Simulation summary

Crystal & Space group & System & Theory & Remark & Result \\
\hline
Sr3Zn3Ga & P-1 & Al substituting for Zn (next to 2 Zn), 1 in 12 & GGA-PBEsol & - & average DOS within approximately ±0.4 eV of the Fermi level 0.686 states/eV per atom \\
Sc4InGaN2 & P-6m2 & neutral Ga-on-N antisite, 32-atom cell, from the pure elements & PET-OMat-S (machine-learned potential) & - & E$_{form}$ 6.22 eV \\
rhombohedral Au2 In2 Ni3 & #166 & (0001) surface, 20.0 Å thick film & WC & - & average DOS within approximately ±0.2 eV of the Fermi level 0.556 states/eV per atom \\
monoclinic ordered Ge$_{2.75}$Si$_{0.25}$C & #6 & $\mathrm{Si_{i}}^{0}$ center, supercell of 48 atoms & r²SCAN & - & maximum host-atom displacement 1.106 Å \\
trigonal C1 Hf1 In1 Nb1 & #164 & (11$\bar{2}$0) surface, 6.4 Å thick film & r²SCAN & - & surface energy σ 2.26 J/m^2 \\
Al2Si2O7 & P21/c & (010) surface, 9.3 Å film & GGA-PBEsol & - & electron affinity 3.77 eV \\
Ag3ICl2Br6 & C2/m & - & LDA & doubtful: it includes the strain energy of another functional's geometry & mixing enthalpy with respect to C2/m AgIBr$_2$ and C2/m AgClBr$_2$ 6.370 meV/atom \\
orthorhombic Ag3 Au4 Bi1 & #51 & $\mathrm{V_{Ag}}^{0}$ center (site 3 of 3), supercell size: 32 atoms, reference: pure elements & r²SCAN & doubtful: the cell, or its vacuum, may be too small for this result & E$_{form}$ 0.31 eV \\
orthorhombic Al1 F5 K1 Rb1 & #47 & $\mathrm{Sr_{K}}$ center, 1 out of 4 & r2SCAN+SOC & doubtful: it includes the strain energy of another functional's geometry & substitution energy 0.93 eV \\
monoclinic As1 Ga3 In1 P3 & #8 & $\mathrm{P_{Ga}}^{0}$ center (site 1 of 4), supercell size: 32 atoms, reference: pure elements & SevenNet-l3i5 (machine-learned potential) & - & E$_{form}$ 1.83 eV \\
Pt2Ag & P-3m1 & (0001) surface, 14.0 Å film & GGA-PBEsol & - & average DOS within approximately ±0.2 eV of the Fermi level 0.938 states/eV per atom \\
monoclinic Ge1 Pd1 Se3 & #12 & $\mathrm{I_{Se}}$ center (site 1 of 3), 1 out of 18 & r2SCAN+rVV10 & - & substitution energy 0.91 eV \\
stannite-type Cu$_2$HgGeS$_4$ & - & substitutional vanadium impurity at the mercury site, 1 out of 5 & GGA-PBEsol & - & total spin moment per cell 2.926 μB; highest spin magnetic moment among all atomic sites 2.069 μB \\
rhombohedral Ga1 O3 Sc1 & #146 & $\mathrm{Ga_{Sc}}^{0}$ center (site 1 of 2), supercell size: 40 atoms, reference: pure elements & r²SCAN & - & E$_{form}$ 4.14 eV \\
orthorhombic Mg2 N4 Si1 Sn1 & #17 & $\mathrm{V_{Sn}}^{0}$ center, supercell size: 32 atoms, reference: pure elements & TM & doubtful: it includes the strain energy of another functional's geometry & E$_{form}$ 7.26 eV \\
monoclinic As4 O2 S3 Se1 & #8 & - & r2SCAN+D3(BJ) & - & electron effective mass m* 0.46 m₀ \\
monoclinic Cd2 F8 Si1 & #12 & - & LDA & doubtful: it includes the strain energy of another functional's geometry & E$_f$ -2.76 eV/atom \\
hexagonal Ru3 Ta1 & #194 & $\mathrm{V_{Ru}}^{0}$ center, supercell of 24 atoms & r²SCAN & - & mean radial displacement of the defect's first coordination shell (positive outward) -0.026 Å; maximum host-atom displacement 0.134 Å \\
monoclinic Ga1 N4 Sc1 Y2 & #12 & $\mathrm{Ga_{Y}}^{0}$ center, supercell of 32 atoms & HSE & - & theoretical largest E$_g$ near the Fermi energy 2.049 eV; theoretical electronic gap between occupied and empty levels 2.049 eV \\
PbO2 & Pnma & - & GGA-PBEsol & - & average DOS within approximately ±0.4 eV of the Fermi level 0.571 states/eV per atom \\
tetragonal Cs1 Nb1 Te4 Tl2 & #121 & (001) surface, 9.0 Å thick film & r2SCAN+SOC & doubtful: it includes the strain energy of another functional's geometry & surface energy σ 0.11 J/m^2 \\
hexagonal Hf2 In1 N1 & #194 & $\mathrm{In_{i}}^{0}$ center, supercell of 32 atoms & r²SCAN & - & maximum host-atom displacement 0.927 Å \\
tetragonal Ag1 Cu1 W1 & #107 & (110) surface, 13.5 Å thick film & r²SCAN & - & surface energy σ 1.99 J/m^2 \\
monoclinic B2 Ba2 Co1 O6 & #12 & (010) surface, 7.9 Å thick film & r²SCAN & not the ground state & total magnetic moment per atom 0.27 μ_B/atom \\
tetragonal Ag2 Ca3 Zn1 & #123 & (110) surface, 10.2 Å thick film & r²SCAN & - & work function φ 2.92 eV \\
monoclinic Al1 Co2 Ni1 Pt2 & #12 & (010) surface, 7.4 Å thick film & r2SCAN+rVV10 & - & work function φ 4.91 eV \\
Ti3Cu2 & I4/mmm & (110) surface, 4.3 Å film & HISS & doubtful: it includes the strain energy of another functional's geometry & surface energy σ 1.86 J/m^2 \\
monoclinic Mo1 S4 Te4 W3 & #8 & - & HSE & - & theoretical lowest direct band-gap energy E$_{dir}$ 1.621 eV; hole eff. mass (directional harmonic avg.) 0.962 m₀ \\
trigonal Ge1 Si4 Sn1 & #164 & $\mathrm{V_{Si}}^{0}$ center (site 3 of 4), supercell size: 36 atoms, reference: pure elements & rev-vdW-DF2 & doubtful: it includes the strain energy of another functional's geometry & E$_{form}$ 2.49 eV \\
tetragonal Cd1 Na1 P1 S4 & #82 & (100) surface, 9.6 Å thick film & HSE & - & theoretical lowest direct band-gap energy E$_{dir}$ 3.670 eV \\
orthorhombic Al1 B1 Ta1 & #63 & (001) surface, 4.6 Å thick film & GGA-PBEsol & doubtful & average DOS within approximately ±0.2 eV of the Fermi level 0.428 states/eV per atom \\
hexagonal Ga3 Ir2 Ni1 Ti3 & #189 & (10$\bar{1}$0) surface, 12.3 Å thick film & r²SCAN & - & work function φ 4.32 eV \\